Relaxed structures from a DFT study of P on Se's site in ZnSe (F-43m)

They can include metastable forms and reference structures, such as a clean host or a free molecule. Learned potentials proposed many of the starting structures, and made any amorphous part.

A periodic cell (PSe127Zn128, charge -1), relaxed in HSEsol:
256
Lattice="-11.2665 11.2665 11.2665 11.2665 -11.2665 11.2665 11.2665 11.2665 -11.2665" pbc="T T T"
Se 9.857 9.869 -9.858
Zn 11.262 8.462 -8.453
Zn 8.449 11.295 -8.449
Se 9.858 7.044 -7.042
Se 7.043 9.861 -7.044
Zn 5.632 5.633 -5.633
Zn 11.265 5.636 -5.634
Zn 8.448 8.455 -5.635
Zn 5.635 11.269 -5.635
Se 4.226 4.227 -4.226
Se 9.857 4.225 -4.225
Se 7.042 7.042 -4.226
Se 12.675 7.041 -4.224
Se 4.225 9.859 -4.226
Se 9.86 9.857 -4.223
Se 7.043 12.677 -4.228
Se 4.223 15.494 -4.223
Zn 5.627 2.816 -2.815
Zn 11.268 2.817 -2.815
Zn 16.908 2.825 -2.807
Zn 2.807 5.625 -2.807
Zn 8.447 5.633 -2.815
Zn 14.088 5.634 -2.815
Zn 5.63 8.448 -2.815
Zn 11.265 8.45 -2.817
Zn 2.814 11.264 -2.815
Zn 8.448 11.268 -2.822
Zn 5.634 14.082 -2.822
Zn 2.816 16.899 -2.817
Se 4.221 1.411 -1.406
Se 9.857 1.41 -1.407
Se 21.109 1.413 -1.403
Se 1.403 4.24 -1.403
Se 7.038 4.226 -1.407
Se 12.677 4.224 -1.407
Se 18.312 4.21 -1.403
Se 4.224 7.043 -1.41
Se 9.858 7.04 -1.407
Se 1.409 9.858 -1.41
Se 7.042 9.859 -1.409
Se 4.225 12.676 -1.409
Se 1.406 15.492 -1.407
Zn 0 0.028 0
Zn 5.627 0.002 -0.001
Zn 11.268 0.001 0.001
Zn 16.908 0.009 0.009
Zn 2.788 2.816 0
Zn 8.446 2.817 0.001
Zn 14.095 2.82 0.004
Zn 5.62 5.63 0.004
Zn 11.269 5.633 0.001
Zn 2.807 8.441 0.009
Zn 8.447 8.449 0.001
Zn -0.004 11.254 0.004
Zn 5.632 11.266 0.001
Zn 2.815 14.081 0.001
Zn -0.001 16.903 0.001
Zn -0.092 5.541 0.092
Se 4.226 -1.41 1.411
Se 9.857 -1.408 1.409
Se 1.403 1.413 1.423
Se 7.038 1.409 1.409
Se 12.677 1.409 1.408
Se 18.312 1.413 1.394
P -1.409 4.225 1.409
Se 4.214 4.225 1.409
Se 9.858 4.225 1.409
Se 15.501 4.225 1.409
Se 1.403 7.037 1.394
Se 7.038 7.041 1.408
Se 12.677 7.04 1.409
Se -1.409 9.848 1.409
Se 4.226 9.86 1.407
Se 9.858 9.858 1.409
Se 1.407 12.672 1.408
Se 7.042 12.676 1.409
Se -1.409 15.491 1.409
Se 4.224 15.491 1.409
Se 1.407 18.311 1.409
Zn -0.092 2.909 2.725
Zn -2.725 5.541 2.725
Zn 5.632 -2.816 2.817
Zn 11.265 -2.817 2.819
Zn 16.901 -2.811 2.818
Zn 2.807 0.009 2.808
Zn 8.447 0.001 2.816
Zn 14.088 0.002 2.818
Zn 5.62 2.82 2.813
Zn 11.269 2.817 2.816
Zn 16.927 2.816 2.818
Zn 2.788 5.634 2.818
Zn 8.446 5.633 2.816
Zn 14.095 5.63 2.813
Zn 0 8.422 2.818
Zn 5.627 8.448 2.818
Zn 11.268 8.449 2.816
Zn -2.814 11.254 2.813
Zn 2.814 11.261 2.818
Zn 8.45 11.267 2.819
Zn -0.001 14.08 2.816
Zn 5.633 14.084 2.819
Zn -2.817 16.903 2.816
Zn 2.815 16.902 2.816
Se 4.225 -4.226 4.226
Se 9.858 -4.226 4.228
Se 15.492 -4.224 4.224
Se 1.409 -1.408 4.227
Se 7.042 -1.409 4.226
Se 12.675 -1.407 4.224
Se -1.394 1.413 4.221
Se 4.224 1.407 4.227
Se 9.858 1.41 4.224
Se 15.494 1.411 4.223
Se -4.221 4.24 4.221
Se 1.403 4.21 4.221
Se 7.038 4.224 4.224
Se 12.677 4.226 4.224
Se -1.424 7.037 4.221
Se 4.221 7.039 4.223
Se 9.857 7.04 4.224
Se -4.227 9.858 4.227
Se 1.405 9.855 4.223
Se 7.04 9.857 4.224
Se -1.41 12.672 4.224
Se 4.223 12.674 4.224
Se -4.224 15.492 4.224
Se 1.406 15.491 4.224
Zn 5.634 -5.632 5.639
Zn 11.262 -5.637 5.646
Zn 2.814 -2.814 5.632
Zn 8.448 -2.818 5.639
Zn 14.081 -2.818 5.636
Zn -0.009 0.009 5.624
Zn 5.63 0.002 5.632
Zn 11.265 0 5.634
Zn -2.818 2.816 5.605
Zn 2.807 2.825 5.624
Zn 8.447 2.817 5.633
Zn 14.088 2.816 5.632
Zn -5.625 5.625 5.624
Zn 0 5.634 5.605
Zn 5.627 5.634 5.632
Zn 11.268 5.633 5.633
Zn -2.809 8.441 5.624
Zn 2.814 8.448 5.631
Zn 8.45 8.45 5.634
Zn -5.632 11.264 5.632
Zn 0 11.261 5.632
Zn 5.634 11.268 5.636
Zn -2.817 14.081 5.633
Zn 2.816 14.084 5.634
Se 7.043 -4.227 7.045
Se 12.676 -4.223 7.042
Se 4.225 -1.409 7.043
Se 9.86 -1.407 7.04
Se 1.409 1.407 7.042
Se 7.042 1.408 7.043
Se 12.675 1.409 7.041
Se -1.409 4.225 7.032
Se 4.226 4.223 7.043
Se 9.858 4.225 7.042
Se -4.227 7.043 7.042
Se 1.405 7.039 7.039
Se 7.04 7.041 7.041
Se 12.673 7.042 7.043
Se -7.043 9.859 7.043
Se -1.411 9.86 7.043
Se 4.223 9.857 7.041
Se 9.855 9.857 7.04
Se -4.226 12.676 7.043
Se 1.407 12.674 7.041
Se 7.039 12.673 7.042
Se 4.223 15.489 7.04
Se 9.858 -7.042 7.052
Zn 2.814 0.002 8.448
Zn -0.004 2.82 8.438
Zn 5.632 2.817 8.45
Zn -2.814 5.63 8.438
Zn 2.814 5.634 8.445
Zn -5.632 8.448 8.448
Zn 0 8.448 8.445
Zn -2.817 11.266 8.45
Zn 11.266 -8.45 8.478
Zn 8.449 -5.633 8.478
Zn 5.635 -2.819 8.452
Zn 11.257 -2.826 8.459
Zn 8.448 -0.005 8.452
Zn 11.265 2.814 8.451
Zn 8.45 5.636 8.451
Zn 5.634 8.452 8.452
Zn 11.267 8.455 8.452
Zn -8.453 11.269 8.452
Zn 2.818 11.268 8.452
Zn 8.458 11.276 8.459
Se 4.227 -4.227 9.861
Se 9.872 -4.23 9.863
Se 1.408 -1.409 9.86
Se 7.043 -1.411 9.861
Se -1.408 1.409 9.856
Se 4.225 1.408 9.86
Se 9.858 1.406 9.86
Se -4.225 4.226 9.856
Se 1.407 4.224 9.856
Se 7.042 4.225 9.86
Se -7.043 7.042 9.86
Se -1.41 7.04 9.856
Se 4.223 7.041 9.858
Se 9.857 7.044 9.86
Se -9.861 9.861 9.861
Se -4.226 9.859 9.86
Se 1.407 9.857 9.858
Se 7.039 9.859 9.857
Se 4.225 12.673 9.857
Zn 5.661 -5.633 11.266
Zn 2.821 -2.818 11.266
Zn 8.449 -2.845 11.266
Zn -0.001 0.001 11.264
Zn 5.634 -0.005 11.266
Zn -2.817 2.817 11.264
Zn 2.815 2.817 11.264
Zn 8.45 2.814 11.267
Zn -5.633 5.633 11.264
Zn -0.001 5.633 11.264
Zn 5.634 5.636 11.267
Zn -2.817 8.449 11.264
Zn -8.452 8.455 11.266
Zn 2.816 8.45 11.267
Zn 8.453 8.462 11.27
Zn 8.541 -8.358 11.359
Se 7.046 -4.23 12.69
Se 4.223 -1.407 12.677
Se 1.406 1.41 12.675
Se 7.042 1.406 12.676
Se -1.409 4.225 12.675
Se 4.224 4.225 12.675
Se -4.224 7.04 12.675
Se 1.406 7.04 12.675
Se 7.042 7.044 12.674
Se 4.223 9.857 12.673
Zn 5.642 -2.826 14.075
Zn 2.816 0 14.083
Zn -0.001 2.817 14.087
Zn 5.633 2.814 14.083
Zn -2.817 5.633 14.087
Zn 2.815 5.633 14.086
Se 4.225 -4.223 15.493
Se 1.407 -1.407 15.493
Se -1.41 1.409 15.494
Se 4.223 1.409 15.493
Se -4.225 4.224 15.494
Se 1.407 4.226 15.494
Zn 2.818 -2.818 16.899
Zn 0 0.002 16.905
Zn -2.814 2.82 16.912
Zn 2.814 2.816 16.905
Se 1.405 1.411 18.311
